DFT results

Sc4As3S (Cmmm), Lu substituting for Sc (next to 4 As and 2 S), 1 in 16
functional: r2SCAN
density of states within about 0.4 eV of the Fermi energy: 0.250 states/eV per atom

Rh2CuAl (P4/mmm), Hg substituting for Al, 1 in 8
functional: vdW-DF2
density of states within about 0.4 eV of the Fermi energy: 0.865 states/eV per atom

Zr2Co6B (Fm-3m, No. 225), neutral missing Zr atom (v_Zr), 36-atom cell
functional: r2SCAN
density of states within about 0.4 eV of the Fermi energy: 0.600 states/eV per atom
DOS spin polarization near E_F: -70.66 %
total spin magnetic moment of the cell: 15.08 μ_B
largest local magnetic moment (spin contribution): 0.957 μ_B

URhGa (P-62m, No. 189), Pb substituting for Ga (Pb_Ga), 16.7% Pb
functional: r2SCAN
density of states within about 0.4 eV of the Fermi energy: 0.989 states/eV per atom
DOS spin polarization near E_F: 41.39 %
total spin magnetic moment of the cell: 12.74 μ_B
largest local magnetic moment (spin contribution): 2.112 μ_B

Ag2Al (Cm)
functional: HSE06
density of states within about 0.4 eV of the Fermi energy: 0.235 states/eV per atom

L10 NiFe (P4/mmm), Li substituting for Fe, 1 in 16
functional: r2SCAN
density of states within about 0.4 eV of the Fermi energy: 0.617 states/eV per atom
DOS spin polarization near E_F: -57.93 %
total spin magnetic moment of the cell: 53.73 μ_B
largest local magnetic moment (spin contribution): 3.035 μ_B

Ca2PtPd3Ga4 (P-4m2, No. 115)
functional: PBEsol
density of states within about 0.4 eV of the Fermi energy: 0.463 states/eV per atom

Ta3Ti2Tl3 (Amm2, No. 38)
functional: optB88-vdW
density of states within about 0.4 eV of the Fermi energy: 0.763 states/eV per atom

LaFe4Al8 (C2/m, No. 12), Ga substituting for Al (Ga_Al) (10-fold site), 1 in 16
functional: PBEsol
density of states within about 0.4 eV of the Fermi energy: 0.624 states/eV per atom
DOS spin polarization near E_F: -32.00 %
total spin magnetic moment of the cell: 11.24 μ_B
largest local magnetic moment (spin contribution): 1.555 μ_B

iridium monoboride (P6_3/mmc, No. 194), Al substituting for B (Al_B), 1 in 16
functional: vdW-DF3-opt1
density of states within about 0.4 eV of the Fermi energy: 0.163 states/eV per atom

Ru3PtNi3Ge4 (P3m1, No. 156), neutral O interstitial defect (O_i), 33-atom cell
functional: SOGGA
density of states within about 0.4 eV of the Fermi energy: 0.672 states/eV per atom

TiNb4TaC6 (P1)
functional: BEEF-vdW
density of states within about 0.4 eV of the Fermi energy: 0.346 states/eV per atom

Y3MnAl3Si2 (P-62m)
functional: PBEsol
remark: not the ground state
density of states within about 0.4 eV of the Fermi energy: 0.516 states/eV per atom
DOS spin polarization near E_F: -45.46 %
largest local magnetic moment (spin contribution): 2.082 μ_B
magnetocrystalline anisotropy K per atom (K > 0 for an easy axis): -0.033 meV atom⁻¹
volumetric magnetocrystalline anisotropy K_mc (positive for easy axis, negative for easy plane): -0.280 MJ/m³
element-resolved orbital moment for the most magnetic element: 0.042 μ_B

Hf6C (P-31m, No. 162), Si substituting for C (Si_C), 1 in 4
functional: PBEsol
density of states within about 0.4 eV of the Fermi energy: 0.876 states/eV per atom

Ru7Rh2Pt5 (P3m1, No. 156), Au substituting for Pt (Au_Pt) (site 2 of 5), 6.67% Au
functional: r2SCAN
density of states within about 0.4 eV of the Fermi energy: 1.135 states/eV per atom

copper germanium telluride (Fdd2, No. 43), neutral missing Ge atom (v_Ge), 24-atom cell
functional: HSE06
density of states within about 0.4 eV of the Fermi energy: 0.366 states/eV per atom

PtCu3Zn4 (Pmma)
functional: PBEsol
density of states within about 0.4 eV of the Fermi energy: 0.296 states/eV per atom

ScTaAl4 (F-43m, No. 216), Hf substituting for Sc (Hf_Sc), 1 in 4
functional: MS1
density of states within about 0.4 eV of the Fermi energy: 0.320 states/eV per atom

Fe3Si (Fm-3m), Ti substituting for Fe (next to 4 Fe and 4 Si), 1 in 24
functional: r2SCAN
remark: doubtful
density of states within about 0.4 eV of the Fermi energy: 0.702 states/eV per atom
DOS spin polarization near E_F: -42.49 %
total spin magnetic moment of the cell: 50.09 μ_B
largest local magnetic moment (spin contribution): 2.723 μ_B

Ta3W3C2N4 (P3m1), neutral Ta vacancy (site 1 of 3), 48-atom cell
functional: PBEsol
density of states within about 0.4 eV of the Fermi energy: 0.223 states/eV per atom

Ca2Pd4ZnGe3 (P-4m2, No. 115), In substituting for Pd (In_Pd) (site 1 of 3), 1 in 16
functional: r2SCAN+SOC
density of states within about 0.4 eV of the Fermi energy: 0.452 states/eV per atom

MgLa2Zn3Al4 (P-4m2, No. 115), neutral Mg on the La site (Mg_La), 30-atom cell
functional: PBEsol
density of states within about 0.4 eV of the Fermi energy: 0.368 states/eV per atom

Ti2GeN (R-3m, No. 166)
functional: optB88-vdW
density of states within about 0.4 eV of the Fermi energy: 0.679 states/eV per atom

KLi6IrO6 (R-3m, No. 166), neutral missing O atom (v_O), 28-atom cell
functional: HSE06
density of states within about 0.4 eV of the Fermi energy: 0.017 states/eV per atom
total spin magnetic moment of the cell: 4 μ_B
largest local magnetic moment (spin contribution): 1.207 μ_B